compound & space group & theory & remark & ε$_s$ \\
\hline
Cu2InAlO4 & C2/m & DFT-PBEsol & doubtful & 9.3 \\